Calculated properties

According to r2SCAN meta-GGA, Mg at the Al Σ11 (113) symmetric tilt GB with [1-10] tilt axis (fcc) (replacing Al at the most compressed boundary site, coverage of one solute atom per 0.93 nm²) (remark: this method missed its lab check) has a solute binding energy relative to a substitutional site in bulk Al, negative if bound of 0.01 eV.